Formula; Symmetry; Functional; Result; measured
orthorhombic Sc(C2N3)(CN2); Pmma, #51; r²SCAN+rVV10; "calculated density 1.67 g/cm3; formation energy ΔEcp relative to the most competing phases 209 meV/atom; crystal binding energy relative to isolated atoms 6.05 eV atom⁻¹"; -
triclinic Au2ZrTiO5; P-1, #2; r²SCAN+U; volume 13.9 Å³ per atom; -
triclinic PtIn2GeS5; P-1, #2; r²SCAN+rVV10; enthalpy of formation -0.65 eV atom⁻¹; -
monoclinic Bi2Ni2S5; C2/m, #12; r²SCAN+rVV10; enthalpy of formation -0.41 eV atom⁻¹; -
InRuO3; R3c; DFT (r2SCAN); "maximum atomic magnetic moment μ_max 0.64 μB; magnetization 0.20 T; absolute spin polarisation at the Fermi level 100 %; energy of the lowest non-ferromagnetic order relative to the ferromagnetic state 14 meV per magnetic atom"; -
orthorhombic NiCoMoS4; Pmmn, #59; r²SCAN+rVV10; total magnetic moment per atom 0.00 μB per atom; -
orthorhombic HBO2 (metaboric acid); P212121, #19; DFT (r2SCAN); "calculated density 2.64 g/cm3; formation energy ΔEcp relative to the most competing phases 41 meV/atom; crystal binding energy relative to isolated atoms 5.52 eV atom⁻¹"; HBO2 (metaborite, P-43n): density = 2.49 g/cm³ (calculated from X-ray cell)
tetragonal Sn6Ge; P4/mmm, #123; DFT (r2SCAN); total magnetic moment per atom 0.00 μB per atom; -